First-principles data

optB88-vdW//rev-vdW-DF2 predicts that CH₂N_ads on nickel (111) (remark: the same calculation in rev-vdW-DF2 missed its lab check) has a formation energy (against CH4(g), NH3(g) and H2(g)) of 1.06 eV.
G0W0@r2SCAN + r2SCAN relaxation energies predicts that a Sb substitutional on Si in hafnon (hafnium(IV) silicate) (remark: a charge may not be stable; the host's gap may be too narrow; not converged with the cell's size; not checked against measurements) has a transition level above valence band (+1/0) of 4.23 eV and a transition level above valence band (0/-1) of 4.24 eV.
r2SCAN+rVV10 gives polar orthorhombic (Pca21) Hf0.5Zr0.5O2 with Y on 6.25% of the cation sites and compensating vacancies on 1.56% of the O sites ((001) film at +3% biaxial strain, one quasi-random Hf15Zr15Y2O63 cell, uniform polarization reversal with oxygen crossing the cation planes, through Pbcm) a mean travel of the anions relative to the cations of 0.766 Å and an effective charge of an anion over its travel of -2.10 e.
rev-vdW-DF2 predicts that O in place of one W atom 3.1 Å below the W(100) surface (O relaxes off the site) (remark: this method missed its lab check on pure metals) has a substitution energy (O taken from gaseous H2O minus H2, W returned to solid W) of 2.88 eV and a segregation energy (from the like site 4.6 Å deep, negative if this site is favored) of -0.36 eV.
r2SCAN-D4//PBE0-D3(BJ) gives the gas-phase reaction Hf(NMe2)(OMe)3 → Hf(NMe2)(OMe)2 + OMe (remark: not checked against measurements) a bond dissociation enthalpy at 298 K of 458.3 kJ/mol.
r2SCAN+rVV10//rev-vdW-DF2 predicts that the reaction TiCl* + H* → Ti* + HCl* on Al-terminated γ-TiAl(110) (remark: this method puts whole depositions too far uphill; the energy of spin polarization is rev-vdW-DF2's; the slab's lower magnetic state isn't used) has a reaction energy (each species adsorbed separately) of 2.76 eV.
LC-ωPBE-D3(BJ)/SMD//B3LYP-D4 predicts that N(CH₃)₄⁺-assisted Si–O cleavage by aqueous OH⁻ in the SiF₃-OSi(OH)₃ model of SiO₂ (with 3 extra water molecules treated explicitly, 1 mol L⁻¹ preassembled etchant, via an associative pathway) (remark: this method missed its lab check) has a Gibbs energy barrier at 25 °C (largest rise from the reactants or any minimum reached first) of 64.3 kJ/mol and a log10 of the Eyring rate per bond in s⁻¹ (25 °C, 1 mol/L of preassociated etchant) of 1.5.
DD-r2SCAN gives O in an interstitial position in beta-trisilicon tetranitride (lowest formation energy configuration for each q) (remark: a doubtful state; not checked against measurements) a lowest principal value of the elastic dipole (positive if it expands the crystal) (charge -2, Fermi level at the valence band top) of -1.3 eV, a middle principal value of the elastic dipole (positive if it expands the crystal) (charge -2, Fermi level at the valence band top) of 3.1 eV and a highest principal value of the elastic dipole (positive if it expands the crystal) (charge -2, Fermi level at the valence band top) of 16.6 eV.